Computed values

formula & symmetry & system & method & result & measured \\
\hline
β-Cd$_{3}$TeO$_{6}$ & - & - & HSE06 hybrid DFT & calculated lowest direct bandgap 2.48 eV; calculated E$_{g}$ (with SOC) 2.44 eV & - \\
cubic perovskite SrMnO$_{3}$ & - & ion: H, by: interstitial, directions: 3 & a search for hops corrected in HSE06 (with a learned potential, which alone relaxed some or all structures) & 3D migration barrier of interstitial H (HSE06) 0.25 eV & - \\
(11-20)-oriented La$_{5}$Co$_{12}$Al$_{54}$ surface & P6/mmm & spin-paired calculation & r2SCAN meta-GGA & E$_{surf}$ 1.4 J/m² & - \\
CeCuSb & P63/mmc & - & r2SCAN meta-GGA & magnetic moment 0.3 μB/atom & - \\
Li$_{2}$TiSiO$_{5}$ & P4/nmm & - & HSE06 hybrid DFT & calculated lowest direct bandgap 5.59 eV & - \\
γ-CuBr & - & - & r²SCAN+rVV10 & formation energy per atom -0.3 eV/atom & formation enthalpy = -25.1 kcal/mol (sphalerite, 298 K) \\
BaRuO3 & R-3m & - & r2SCAN meta-GGA & formation energy per atom -2.0 eV/atom & - \\
Hf$_{2}$Nb$_{2}$C$_{3}$As$_{2}$ & R-3m & - & r2SCAN meta-GGA & volume 14 Å³ per atom & - \\